HSE06 hybrid DFT gives interstitial O in amorphous In-Ga-Zn oxide (In:Ga:Zn = 5:1:6) (mean over sites) (remark: a learned potential made the glass; not checked against measurements; it may sooner change its charge at most sites; a lower hop is often missed) a lowest single-hop barrier (charge 0, the O-O bond passes to another pair of O) of 1.47 eV. one-shot HSE06 on r2SCAN+rVV10 orbitals and geometries gives a free-standing (001) film of 8 cation layers cut from tetragonal (P42/nmc) HfO2 (indexed on a 3.6 × 3.6 × 5.2 Å cell, with 2 × (O replaced by 2 F) on each face per 25 Å² cell) (remark: not checked against measurements; it may have no barrier to the lower form; only metastable; the k-mesh can miss a band edge) a bulk-referenced electron affinity (average of the two surfaces) of 3.14 eV. rev-vdW-DF2 gives the reaction HBr* → Br* + H* on Al-terminated Al3Ta(110) precovered with 7.2 Br per nm² (1.4 nm² cell) (remark: this method missed its lab check on clean surfaces' barriers; the surface itself rearranges; the layer has a lower arrangement that the search missed; may include a further rebuilding of the surface; the saddle is mainly another motion than the bond's breaking) an activation energy (Ea) relative to the adsorbed reactant state of 0.30 eV. r2SCAN+rVV10 predicts that the band of the O-H stretch of hydrogen-bonded OH bonded to Si (the higher in wavenumber of 2 such; one mode per cell) at the reacting site after the step O-H* + SiMe3(NMe2) → O-SiMe3* + HNMe2 on α-quartz SiO2(0001) with 9.7 geminal silanols per nm² (supercell cross-section 1.4 nm²) (remark: such values missed their lab check in r2SCAN+rVV10; the product may have lower forms) has a vibrational frequency in the harmonic approximation of 3511 cm^-1 and a harmonic freq. (deuterated, H → D) of 2563 cm^-1. r2SCAN ΔSCF on HSE06 geometries gives a Zr atom (bonded to 6 O at 2.02 to 2.27 Å; 4.2 Å from the defect's centre; 4.9 Å into the amorphous ZrO2 from the interface) at interstitial H (charge +1; 2.4 Å into the amorphous ZrO2 from the interface) in a stack of amorphous ZrO2 on amorphous Al2O3 (remark: atoms' shifts narrowly missed their lab check; one small model of the interface) a Zr 3d core-level shift with respect to the mean binding energy in the interior of a-ZrO2 without the defect of 0.13 eV. CCSD(T)//ωB97X-D3(BJ) gives the reaction WF5(OH)(g) + e⁻ → WF4(OH)⁻(g) + F(g) (remark: not checked against measurements; a large triples correction; a ground state's spin is unsure) a thermodynamic energy threshold E_thr at 0 K of 2.81 eV. rev-vdW-DF2//r2SCAN+rVV10 gives SiMe3(NHSiMe3) adsorbed on hydroxylated hexagonal La2O3(0001), with 10.0 OH per nm² (molecular adsorbate, areal density 0.83 nm⁻²) (remark: not checked against measurements; one of several forms of this termination; the surface is metastable, as it has a lower form; a bond of the surface opens) an adsorption energy, defined as E(adsorbate/surface) − E(surface) − E(free adsorbate) of -0.87 eV. r2SCAN meta-GGA gives a Zn atom (neighbours O at 1.90, 1.91, 1.98 and 2.06 Å; nearest metal Ga at 2.87 Å; 2.47 Å from the defect) at an O vacancy (charge +2; the missing O was bonded to 1 In and 3 Zn; nearest metals Zn at 2.0 Å, Zn at 2.0 Å, In at 2.4 Å, Zn at 2.5 Å and Zn at 2.9 Å) in non-crystalline In–Ga–Zn oxide with [In]:[Ga]:[Zn] = 1:3:6 (remark: not checked against measurements; a learned potential made the glass; without the cell's charged background, about 0.2 eV higher per unit of positive charge; with the core hole its sign may differ) an initial-state Zn 1s core-level shift (CLS) from the mean Zn binding energy in the defect-free film of 0.32 eV and a defect-induced initial-state shift in the Zn 1s binding energy of the same atom of 0.60 eV.